DFT results

DFT-r2SCAN predicts that Al₂ZnNi₂ (P-3m1) has a calculated density of 5.82 g/cm³, an energy above the lowest-energy combination of other phases of 99 meV/atom, a cohesive energy (E_coh) of 4.04 eV per atom and a density of states at the Fermi energy of 0.39 per eV per atom.
vdW-DF3-opt2 predicts that NaCsO (R-3m) has a calculated density of 4.13 g/cm³ and an energy above the lowest-energy combination of other phases of 13 meV/atom.
DFT-r2SCAN predicts that Fe₂Co₂Cs₄O₉ (P-3) has a calculated density of 4.20 g/cm³ and a cohesive energy (E_coh) of 4.33 eV per atom.
r2SCAN+rVV10 predicts that NiCs₂Se₆ (C2/m) has a calculated density of 4.76 g/cm³, an energy above the lowest-energy combination of other phases of 122 meV/atom and a cohesive energy (E_coh) of 3.09 eV per atom.
r2SCAN+rVV10 predicts that PbHfO3 (Pnma) has a calculated density of 9.85 g/cm³, an energy above the lowest-energy combination of other phases of 113 meV/atom and a cohesive energy (E_coh) of 6.39 eV per atom.
DFT-PBEsol predicts that Ba₂LiNaF₆ (Fm-3m) has a calculated density of 5.19 g/cm³.
DFT-r2SCAN predicts that MgTlRbF₆ (Imma) (spin polarisation off) has a calculated density of 4.59 g/cm³ and a cohesive energy (E_coh) of 3.94 eV per atom.
DFT-r2SCAN predicts that ZrScAs (I4/mmm) has a calculated density of 5.88 g/cm³, an energy above the lowest-energy combination of other phases of 51 meV/atom, a cohesive energy (E_coh) of 5.25 eV per atom and a density of states at the Fermi energy of 0.77 per eV per atom.
r2SCAN+rVV10 gives CdBi₂Se₄ (C2/m) a calculated density of 7.31 g/cm³ and a cohesive energy (E_coh) of 2.98 eV per atom.
DFT-r2SCAN predicts that Li₇P₅ (I-42m) has a calculated density of 1.75 g/cm³, an energy above the lowest-energy combination of other phases of 20 meV/atom and a cohesive energy (E_coh) of 2.99 eV per atom.
DFT-r2SCAN gives Mn₂LaAs₂ (I4/mmm) a calculated density of 6.46 g/cm³, a cohesive energy (E_coh) of 4.17 eV per atom and a density of states at the Fermi energy of 0.408 per eV per atom.
r2SCAN+D4 gives NSe₂Br₃ (P2₁/m) a calculated density of 3.63 g/cm³ and an energy above the lowest-energy combination of other phases of 294 meV/atom.
DFT-r2SCAN gives CuMn₂ (I4/mmm) a calculated density of 7.18 g/cm³, a cohesive energy (E_coh) of 3.57 eV per atom and a density of states at the Fermi energy of 0.256 per eV per atom.
DFT-r2SCAN predicts that InZr₂ (Cmmm) has a calculated density of 7.33 g/cm³, an energy above the lowest-energy combination of other phases of 45 meV/atom, a cohesive energy (E_coh) of 4.90 eV per atom and a density of states at the Fermi energy of 0.91 per eV per atom.
DFT-r2SCAN gives NeK₃Sb (Pm-3m) a calculated density of 2.55 g/cm³, an energy above the lowest-energy combination of other phases of 226 meV/atom and a cohesive energy (E_coh) of 1.25 eV per atom.
r2SCAN+D4 predicts that paraelectric antimony sulfoiodide (Pnma) has a calculated density of 5.08 g/cm³ and an energy above the lowest-energy combination of other phases of -33 meV/atom. As measured, it has a density of 5.33 g/cm³ (308 K, X-ray).
DFT-r2SCAN predicts that Zr4Cd2In (Cmmm) has a calculated density of 7.66 g/cm³, an energy above the lowest-energy combination of other phases of 18 meV/atom, a cohesive energy (E_coh) of 4.11 eV per atom and a density of states at the Fermi energy of 0.94 per eV per atom.
DFT-PBE predicts that Ga₂Ce₃ (P4₂/mnm) has a calculated density of 7.35 g/cm³, an energy above the lowest-energy combination of other phases of 47 meV/atom, a cohesive energy (E_coh) of 4.04 eV per atom and a density of states at the Fermi energy of 2.75 per eV per atom.
DFT-PBE gives Y2Ni17 (R-3m) a calculated density of 8.14 g/cm³, an energy above the lowest-energy combination of other phases of 12 meV/atom, a cohesive energy (E_coh) of 4.89 eV per atom and a density of states at the Fermi energy of 1.38 per eV per atom. As measured, Y2Ni17 (P63/mmc) has a density of 8.126 g/cm³ (from lattice constants).
DFT-PBE gives copper disulfide (P-42₁m) a calculated density of 3.02 g/cm³, an energy above the lowest-energy combination of other phases of 45 meV/atom, a cohesive energy (E_coh) of 3.30 eV per atom and a density of states at the Fermi energy of 0.68 per eV per atom. Experimentally, CuS2 (pyrite type, Pa-3) has a density of 4.24 g/cm³.
r2SCAN+rVV10 predicts that AuTlS (Pnma) has a calculated density of 10.11 g/cm³, an energy above the lowest-energy combination of other phases of 122 meV/atom and a cohesive energy (E_coh) of 3.27 eV per atom.
r2SCAN+U predicts that SnFeLiO₄ (Pmc2₁) has a calculated density of 5.29 g/cm³ and an energy above the lowest-energy combination of other phases of 35 meV/atom. In experiments on SnFeLiO4 (ramsdellite, Pnma), the density is 5.32 g/cm³ (powder, high-temperature form).
r2SCAN+rVV10 gives V₂TaO₆ (P4₂/mnm) a calculated density of 6.68 g/cm³, an energy above the lowest-energy combination of other phases of 1 meV/atom, a cohesive energy (E_coh) of 6.81 eV per atom and a density of states at the Fermi energy of 0.32 per eV per atom.
r2SCAN+rVV10 gives Mn₂CsAsS (I4mm) a calculated density of 4.68 g/cm³, an energy above the lowest-energy combination of other phases of -35 meV/atom and a cohesive energy (E_coh) of 3.74 eV per atom.